First-principles data

PBEsol gives TiAl3-type Pd3In (I4/mmm) (at 5 GPa) a near-Fermi-level density of states (DOS, window half-width ≈ 0.2 eV) of 0.424 states/eV per atom and an avg. Fermi velocity v_F of 6.186 10⁵ m/s.
optB86b-vdW gives Ge6SiC (R3m, No. 160) (+1% uniaxial strain along [0001]) a near-Fermi-level density of states (DOS, window half-width ≈ 0.2 eV) of 0.076 states/eV per atom.
MS-PBEl gives MgWF6 (Fm-3m, No. 225) (remark: doubtful: the average over energy may be far from the value at the Fermi level itself, and can even change the other way) a near-Fermi-level density of states (DOS, window half-width ≈ 0.2 eV) of 1.857 states/eV per atom.
r2SCAN gives IrIn6 (P4/mmm, No. 123) (-2% biaxial strain in the (001) plane) a near-Fermi-level density of states (DOS, window half-width ≈ 0.2 eV) of 0.457 states/eV per atom and a mean in-plane stress σ_∥ (positive = tensile) of -1.612 GPa.
MS1 gives RuPdGa2 (P4/mmm, No. 123) a near-Fermi-level density of states (DOS, window half-width ≈ 0.2 eV) of 0.308 states/eV per atom.
r2SCAN predicts that ordered Sn0.375Si0.125Ge0.5 (Cm, No. 8) (at 2 GPa) has a near-Fermi-level density of states (DOS, window half-width ≈ 0.2 eV) of 0.065 states/eV per atom.
PBEsol predicts that CaCuAl6 (P4/mmm, No. 123) has a near-Fermi-level density of states (DOS, window half-width ≈ 0.2 eV) of 0.224 states/eV per atom, a VRH shear modulus G of 45.07 GPa, a Hill Young's modulus E_H of 112.3 GPa, a stiffness matrix element C11 of 128.3 GPa, a stiffness matrix element C12 of 23.61 GPa and a stiffness matrix element C13 of 59.06 GPa.
HSE06 predicts that V5Pb (Cmmm, No. 65) has a near-Fermi-level density of states (DOS, window half-width ≈ 0.2 eV) of 0.543 states/eV per atom.
vdW-DF-cx gives Mn3Ge (Fm-3m, No. 225) a near-Fermi-level density of states (DOS, window half-width ≈ 0.2 eV) of 0.998 states/eV per atom, an avg. Fermi velocity v_F of 1.889 10⁵ m/s, a DOS spin polarization near E_F of 40.73 % and a maximum local spin moment of 2.793 Bohr magnetons. In the lab, Mn3Ge (hexagonal, P63/mmc) shows an ordered moment of 2 μB (for Mn, neutron diffraction).
AM05 predicts that ScPt2Sn (P4/mmm) has a near-Fermi-level density of states (DOS, window half-width ≈ 0.2 eV) of 0.496 states/eV per atom and an avg. Fermi velocity v_F of 5.228 10⁵ m/s.
vdW-DF2 predicts that GeV2S4Se2 (P-3m1) has a near-Fermi-level density of states (DOS, window half-width ≈ 0.2 eV) of 0.443 states/eV per atom, a DOS spin polarization near E_F of 77.31 % and a maximum local spin moment of 1.145 Bohr magnetons.
MGGAC predicts that D03 Cu3Al (+2% biaxial strain in the (111) plane) has a near-Fermi-level density of states (DOS, window half-width ≈ 0.2 eV) of 0.261 states/eV per atom and an avg. Fermi velocity v_F of 12.08 10⁵ m/s.
HSE06 predicts that Zr3MoIn2C2 (P3m1, No. 156) has a near-Fermi-level density of states (DOS, window half-width ≈ 0.2 eV) of 0.300 states/eV per atom.
TM predicts that ScRu2P2 (I4/mmm, No. 139) has a near-Fermi-level density of states (DOS, window half-width ≈ 0.2 eV) of 0.385 states/eV per atom.
PBEsol predicts that MgNi2In (P63/mmc, No. 194) (remark: doubtful) has a near-Fermi-level density of states (DOS, window half-width ≈ 0.2 eV) of 0.608 states/eV per atom.
vdW-DF-C09 gives LuLaC2 (R-3m) a near-Fermi-level density of states (DOS, window half-width ≈ 0.2 eV) of 1.217 states/eV per atom.